Computed values

r²SCAN run on monoclinic Ba3B19O7 (space group No. 4) finished: volume = 10.0 Å³/atom
r2SCAN+rVV10 run on YIn2N3 (space group P-3m1) finished: volume = 13.2 Å³/atom
r2SCAN+rVV10 run on rhombohedral NiBTe3 (space group No. 148) finished: volume = 21.7 Å³/atom
optB86b-vdW run on tetragonal Mn4CN (space group No. 119) finished: volume = 10.2 Å³/atom